Simulation summary

Calculations on BiIrSe in P2₁3 with GW (G0W0 from r2SCAN) yield a calculated band gap of 1.10 eV.
Calculations on C9H12N2O5 in P21 with DFT-HSE06 yield a calculated band gap of 3.94 eV.
Calculations on Ra3HgTa2O9 in P-3m1 with DFT-HSE06 yield a calculated band gap of 4.69 eV.
Calculations on C₁₃H₆O₄S₅ in Cm with r2SCAN+rVV10 yield a calculated band gap of 2.13 eV.
With DFT-r2SCAN, we obtain for Yb₂Pd₃Ge₅ in Ibam a calculated band gap of 0.00 eV.
With DFT-r2SCAN, we obtain for MgNi₂ in P6₃/mmc a calculated band gap of 0.00 eV.
Calculations on K3SiSe3 in C2/m with DFT-HSE06 yield a calculated band gap of 3.66 eV.
With DFT-HSE06, we obtain for CaPt2Bi2 in P21/m a calculated band gap of 0.00 eV.
With DFT-r2SCAN, we obtain for Zr₅Pt in Cmmm a calculated band gap of 0.00 eV.
Calculations on MgTl₂Pb in P4/nmm with DFT-r2SCAN yield a calculated band gap of 0.00 eV.
With DFT-HSE06, we obtain for Tl₂SrSnCl₆ in R3 a calculated band gap of 4.00 eV.
With DFT-r2SCAN, we obtain for Ti2CuAl3 in R-3m a calculated band gap of 0.00 eV.